DFT results

r2SCAN gives palladium platinum nickel silicide (PdPtNi2Si4) (P1, #1) (P1 chemical order, 33% hetero-pairs) a DOS within ~0.4 eV of EF of 0.293 states/eV per atom and an E − E(Pm ordering) of -1.612 meV per atom.

WC predicts that Ru2NiCuAl2 (P4mm) has a DOS within ~0.4 eV of EF of 0.865 states/eV per atom.